Simulation summary

[DFT-r2SCAN] Ge1 Hf2 Ni1 Si1 (space group C2/m): E_form = -0.8 eV/atom